tetragonal strontium titanium trioxide [I4/mcm], vanadium atom occupying a Ti lattice site, M$_{tot}$ = 0 μ_B at q = +1, M$_{tot}$ = 1 μ_B at q = 0
functional: HSE06
remark: depends on the cell's size; may include a distortion of the host itself; such values missed their lab check
emission bandwidth at 0 K for hole capture by a center of charge 0: 0.53 eV

alpha-cristobalite SiO$_{2}$ (101) surface carrying 4.9 × 10¹⁴ single silanols/cm², band of the O-H stretch of OH bonded to Si (one mode per cell) at the reacting site before the step O-MoOCl3* + NH3 → O-MoOCl2(NH2)* + HCl (earlier: MoOCl4 binds at O-H and loses Cl as HCl), 1.6 nm² per periodic cell
functional: rev-vdW-DF2
remark: such values missed their lab check in r2SCAN+rVV10
vibrational frequency in the harmonic approximation: 3677 cm^-1

a-Al$_{2}$O$_{3}$ (7.2 OH/nm²), C atom (in a molecule with no bond to the surface; bonded to 3 H and C) of intact adsorbed Pt(MeCp)Me3, adsorption density 0.90 nm⁻²
functional: r²SCAN+rVV10
remark: one small patch, and a learned potential made the glass; the surface is metastable, as it has a lower form
C-H bond distance: 1.09 Å
bond distance R(C–C): 1.49 Å
z − z(top heavy atom of the adsorbate-free surface): 1.7 Å

gas-phase abstraction Rh(MeCp)(chd) + H → Rh(cyclo[CH2CHCHCHCHCH])(MeCp) + H2, chd: 1,3-cyclohexadiene
functional: transition-state theory with Eckart tunneling on ωB97M-V//ωB97X-D3(BJ)
remark: not checked against measurements
log10 rate constant (cm3 molecule-1 s-1, 100 °C, high-P limit): -12.6
log10 rate constant (cm3 molecule-1 s-1, 200 °C, high-P limit): -12.2
log10 rate constant (cm3 molecule-1 s-1, 300 °C, high-P limit): -12.0
log10 rate constant (cm3 molecule-1 s-1, 400 °C, high-P limit): -11.7

N_O defect near the interface between amorphous Al$_{2}$O$_{3}$ and the amorphous InGaZn$_{4}$O$_{7}$ beneath it, z = 5.2 Å into a-Al$_{2}$O$_{3}$ (z = 0 at interface 1), bonding neighbors: 3 Al
functional: HSE06
remark: one site in one model; a metastable level; this method missed its lab check
defect level (+1/0) above E$_{V}$ of a-InGaZn$_{4}$O$_{7}$: 2.12 eV
(+1/0) charge transition level below the CBM of amorphous InGaZn$_{4}$O$_{7}$: 0.36 eV
defect level (+1/0) above E$_{V}$ of a-Al$_{2}$O$_{3}$: 2.26 eV
(+1/0) charge transition level below the CBM of amorphous Al$_{2}$O$_{3}$: 3.17 eV
defect level (0/-1) above E$_{V}$ of a-InGaZn$_{4}$O$_{7}$: 2.04 eV
(0/-1) charge transition level below the CBM of amorphous InGaZn$_{4}$O$_{7}$: 0.44 eV

reaction ScCp2Cl(g) + SiCl4(g) + 5/2 H2(g) → ScSi(s) + 5 C2H2(g) + 5 HCl(g)
functional: RPBE//rev-vdW-DF2
remark: this method missed its lab check, putting depositions too far uphill
electronic energy of reaction: 14.67 eV
reaction free energy ΔG(T = 200 °C, p$_{i}$ = 1 bar for each gas): 9.82 eV
reaction free energy ΔG(T = 300 °C, p$_{i}$ = 1 bar for each gas): 8.90 eV
reaction free energy ΔG(T = 400 °C, p$_{i}$ = 1 bar for each gas): 7.98 eV

TaAl$_{3}$ (tantalum trialuminide) [I4/mmm], D0₂₂ structure, equibiaxial tensile loading of the (110) plane, plane normal stress-free
functional: r2SCAN
length of the most stretched Ta–Al bond at 10% biaxial strain: 2.981 Å
length of the most stretched Ta–Al bond at 12% biaxial strain: 3.036 Å

wurtzite aluminium nitride [P6$_{3}$mc], B atom occupying an Al lattice site paired with a S atom occupying a N lattice site, charge 0, spin 1/2, about Cs symmetry, nucleus: Al with 4 N at 1.90 to 1.97 Å, 3.24 Å from the atom with the most spin
functional: HSE06
remark: this charge is never the stable one
aluminum-27 nuclear quadrupole coupling eQV_zz/h: 3.17 MHz
EFG asymmetry parameter η: 0.61
Voronoi spin population of the atom: 0.025 electrons
atomic s spin population ρ$_{s}$ (PAW sphere): 0.010 electrons
N$_{p}$↑ − N$_{p}$↓ in the atom's PAW sphere: 0.008 electrons